Computed values

According to r2SCAN, Al-doped cubic ZnS (F-43m) with 6.25% of the Zn sites substituted (1.6×10²¹ cm⁻³) (periodic array of neutral dopants, at the undoped r2SCAN lattice) (remark: the same calculation in HSE06 missed its lab check) has a Δm*_opt/m*_opt due to SOC (rigid-band undoped host, same electron count) of 0.0 %.
At the HSE06 level, the Tc_Ti defect in rutile (titanium dioxide) (charge -1, spin 1, about D2h symmetry, nucleus: O with 2 Ti at 1.87 to 1.94 Å and 1 Tc at 2.05 Å, 2.05 Å from the atom with the most spin, mean of 4 alike) shows a smallest-magnitude principal value of the ¹⁷O hyperfine tensor of 1.23 MHz, a ¹⁷O principal hyperfine coupling constant (middle by magnitude) of 3.06 MHz, a largest-magnitude principal value of the ¹⁷O hyperfine tensor of -5.55 MHz and a core-polarisation term of the isotropic ¹⁷O HFCC of 1.74 MHz.
At the r2SCAN+rVV10 level, HfO2 + 12.5 at.% Eu (cation basis), orthorhombic Pbca, antipolar, with 3.12% of O sites empty to balance the dopant charge (stress-free, one quasi-random Hf28Eu4O62 cell) (remark: not checked against measurements) shows an energy referenced to the polar Pca21 structure of -3.8 meV per formula unit.
At the r2SCAN level, the recoil ejection of O from the surface of initially bare Al(111), then modified (added O: 14.5 per nm²) (kick along the outward normal to the O atom, which has 3 O-Al bonds to the surface and is outermost, 0.83 nm² cell at 0 K) (remark: this method missed its lab check on differences between elements' cohesive energies) shows an unrelaxed removal energy of neutral O (all atoms fixed) of 8.67 eV.
At the HSE06 (relaxed in HSE06) level, H_i in a-Sn-Zn-O (Sn:Zn = 1:2) (154-atom sample no. 5, Fermi level at the conduction band minimum, against ½H2) (remark: a learned potential made the glass; the activation energy is too high, to judge by measurements on In-Ga-Zn oxides) shows a formation plus migration energy for long-range diffusion, from the lowest-energy site, charge state +1 of 0.22 eV.
At the r2SCAN+rVV10 level, a Hf atom (in C12H35HfN4; bonded to 4 N, and to O of the surface) of reacted Hf(NEtMe)4 (turned into C12H35HfN4 (with H3 from the slab, on O)) on TiN(111) covered by 2/3 ML O + 1/3 ML OH, both on the N sites that continue the bulk lattice (coverage 0.62 per nm²) (remark: an idealized termination; other products may be lower) shows a minimum Hf–N bond length of 2.08 Å, a Hf-N bond length (max) of 2.25 Å, an adsorbate–surface Hf–O bond length of 2.05 Å and a height relative to the topmost heavy atom of the surface before adsorption of 2.3 Å.
According to optB88-vdW//rev-vdW-DF2, the reaction Hf(MeCp)(NH)* → Hf(NH)* + (MeCp)* on Hf/N-terminated HfN(100) (remark: the same calculation in rev-vdW-DF2 missed its lab check; close to its periodic image, so may depend on the cell's size) has an activation energy from the adsorbed reactant of 1.77 eV.
At the transition-state theory on r2SCAN+rVV10 level, a single Ag adatom at an A step (with a square microfacet) of Ir(111) (remark: this method missed its lab check on barriers; only a scale, as the barrier is under 3 kT) shows a rate constant k(250 °C) per path for terrace hops of 1e+11 s⁻¹ and a rate constant k(400 °C) per path for terrace hops of 1.8e+11 s⁻¹.
At the HSE06 ΔSCF on r2SCAN+rVV10 geometries level, a Si atom (bonded to 2 N and 2 C, and to O of the surface) of intact adsorbed SiMe2(NMe2)2 on hydroxylated (0001) surface of wurtzite ZnO with 5.6 bridging OH groups per nm² (coverage 0.92 per nm²) (remark: its lab check passed, but had no case like this; the slab has an unscreened polarization field; the slab's own field lowers the top's lines by roughly 0.2 eV against the substrate's; a bond of the surface opens) shows a Si 2p3/2 binding energy (referenced to the vacuum level of the adsorbate-free surface, calibrated to one measured line) of 104.60 eV.
According to r2SCAN+rVV10, the etch step (*Ge)SiH2(OH) + H(g) → *Ge• + SiH3(OH)(g) (H• breaking the last Si-Ge back bond, from the Si side) on Ge(111) whose top-layer Ge atoms each carry one H (1.25 nm² cell) (remark: not checked against measurements) has a pre-reaction adsorption energy, negative for a bound state of -0.05 eV, a ΔE_rxn (separated reactants → separated products) of -1.14 eV, a ΔE from separated reactants to adsorbed products, prior to desorption of -1.39 eV and a reaction energy of the product desorption step of 0.25 eV.
At the r2SCAN level, the Ni_Zn defect in zinc telluride (in its lowest form at each charge) (remark: not checked against measurements) shows a relaxation volume ΔV_rel of the -1 charge state, Fermi energy at the valence band edge of -10.1 Å^3, a relaxation volume (charge state -1, electron reservoir at the CBM) of -26.2 Å^3, a biaxial strain coefficient of the formation energy ((001) plane, tensile strain positive) in charge state -1, Fermi energy at the valence-band maximum of 29 meV/%, a rate of change of the formation energy with uniaxial-stress tensile strain along [110], q = -1, Fermi energy at the valence band edge, lowest value over orientations of 6 meV/% and a formation energy change per unit tensile strain under [110] uniaxial stress, highest value over orientations, q = -1, EF at the valence band maximum of 22 meV/%.
According to B3LYP-D4/C-PCM, Sn–O bond cleavage in Sn(OH)3-OSn(OH)2CH3 (tin-oxo photoresist cluster model) by H3PO4 in aqueous solution (3 further explicit waters, etchant at 1 mol/L, a path on which the metal first binds the new group) (remark: this method missed its lab check; rough, as its top isn't a saddle; the metal has fewer neighbors than in many solids, so may react far more easily than its film; the metal may hold too few waters; ωB97M-V's barriers on metals are below measured ones; forms with a further bridge, which can be much lower, were left out) has a free-energy increase ΔG at 25 °C between the two states identified by ωB97M-V as setting the barrier of 39.4 kJ/mol.
According to r2SCAN, cleavage along the (211) plane of rhodium metal (Fm-3m) (cut between atomic planes 0.78 Å apart) (remark: r2SCAN probably overstates the clean faces' magnetism) has a traction at a rigid opening displacement of 0.15 Å of 20.0 GPa, a traction at a rigid opening displacement of 0.3 Å of 29.8 GPa, a traction at a rigid opening displacement of 0.45 Å of 33.0 GPa, a traction at a rigid opening displacement of 0.51 Å of 33.3 GPa, a traction at a rigid opening displacement of 0.6 Å of 32.8 GPa and a traction at a rigid opening displacement of 0.8 Å of 30.3 GPa.
At the r2SCAN level, an O atom (bonded to 1 In, 1 Ga and 2 Zn; 1.91 Å from the defect) at interstitial H (charge +1; as a hydroxyl; nearest metals Zn at 2.4 Å, Zn at 2.4 Å, Zn at 2.5 Å, Zn at 2.7 Å and In at 2.7 Å) in amorphous In-Ga-Zn-O (In:Ga:Zn = 1:1:4) (remark: such values missed their lab check; a learned potential made the glass) shows a nuclear quadrupole coupling constant C_Q of ¹⁷O of 2.36 MHz and a quadrupole asymmetry parameter η of 0.45.
At the PBEsol ΔSCF on r2SCAN+rVV10 geometries level, a surface Hf atom (bonded to 5 O, and to Cl of the adsorbate; 0.8 Å below the adsorbate-free surface's top heavy atom) beside the adsorbed product of the step TiCl3* → TiCl2* + Cl* (earlier: TiCl4 dissociates at its bond to Cl) on bare monoclinic HfO2(-111) (coverage 0.76 per nm²) (remark: its lab check passed, but had no case like this; its calibration, in a metal, may not carry over; the product may have lower forms; less sure for a transition metal in a compound) shows a Hf 4f7/2 binding energy (referenced to the vacuum level of the adsorbate-free surface, calibrated to one measured line) of 21.27 eV.
At the HISS level, H_i in a-Sn-Zn-O (Sn:Zn = 1:1) (155-atom sample no. 2, Fermi level at the conduction band minimum, against ½H2) (remark: a learned potential made the glass; the activation energy is too high, to judge by measurements on In-Ga-Zn oxides) shows a formation plus migration energy for long-range diffusion, from the lowest-energy site, charge state +1 of 0.28 eV.
According to r2SCAN+rVV10, In adsorbed on free-standing monolayer 1T-SnSe2 (remark: depends on the cell's size; not checked against measurements) has a neutral-state formation energy with the In chemical potential set to elemental solid In of 0.03 eV.
At the r2SCAN level, the 12 O atoms (those within 4 Å of the defect) at an O vacancy holding one H (charge -1; as H on metal; the missing O was bonded to 3 Ga; nearest metals Ga at 1.6 Å, Ga at 2.1 Å, Ga at 2.2 Å, Zn at 3.2 Å and Ga at 3.6 Å) in amorphous gallium zinc oxide with an atomic Ga:Zn ratio of 5:1 (remark: not checked against measurements; a learned potential made the glass; metals trap two of the electrons; without the cell's charged background, about 0.2 eV higher per unit of positive charge) shows an average O 1s XPS binding-energy shift (initial-state approximation, referenced to the same atoms without the defect) of -0.13 eV.
According to HSE06, the Ir_Al defect in α-aluminum oxide (charge +2, spin 1, about C1 symmetry, nucleus: Al with 6 O at 1.79 to 2.12 Å, 2.89 Å from the atom with the most spin) (remark: the isotropic part lacks core polarization) has a ²⁷Al isotropic hyperfine coupling constant of 5.07 MHz and a ²⁷Al dipolar hyperfine coupling b (A∥ = a_iso + 2b) of 1.06 MHz.
At the PBEsol level, ZrO2 with the monoclinic P21/c structure, N incorporated on 3.12% of anion sites, O-site vacancies (1.56%) providing charge compensation (clamped to the polar phase's (001) plane at 0% biaxial strain, in its own lowest orientation, Zr32O61N2 cell) (remark: not checked against measurements) shows an energy relative to the polar orthorhombic Pca2_1 film of -50.9 meV per formula unit.
At the LAK on r2SCAN geometries level, a Zn atom (bonded to 3 O; to 4 O without the defect; 2.41 Å from the defect) at an O vacancy (charge 0; the missing O was bonded to 1 In and 3 Zn; nearest metals Zn at 1.7 Å, In at 2.4 Å, Zn at 2.4 Å, Zn at 2.7 Å and Zn at 3.0 Å) in amorphous In-Zn oxide (In:Zn = 1:2) (remark: such values missed their lab check; a learned potential made the glass) shows a ⁶⁷Zn quadrupolar coupling constant C_Q of 46.5 MHz.
At the r2SCAN on HSE06 geometries level, the (V_O–La_Zr) defect complex in monoclinic zirconium dioxide (charge 0, spin 1/2, on the O site with 3 Zr at a mean 2.09 Å, about C1 symmetry, nucleus: O with 4 Zr at 2.09 to 2.28 Å, 2.09 Å from the atom with the most spin) (remark: in a test radical the isotropic part was over 25% off the all-electron value) shows an isotropic hyperfine parameter a for ¹⁷O of -7.22 MHz and a ¹⁷O anisotropic HFCC A_aniso (A∥ = A_iso + 2A_aniso) of -1.63 MHz.
At the rev-vdW-DF2 with HSE06 band edges level, the Zn_Zr defect in HZO (P2_1) (an ordered alloy, with the pure elements as reservoirs) (remark: not checked against measurements) shows a formation energy with the Fermi level at midgap of 6.80 eV and a thermodynamically stable charge state at EF = E_VBM + Eg/2 of -2 e.
At the r2SCAN-D4//ωB97X-D3(BJ) level, a reaction intermediate of Sc(CH3)2Br + Al(CH3)3 → Sc(CH3)3 + Al(CH3)2Br (ligand exchange, gas phase) (singlet, with both the old and the new bonds) (remark: not checked against measurements) shows an enthalpy relative to the separated reactants at 298 K of -140.6 kJ/mol.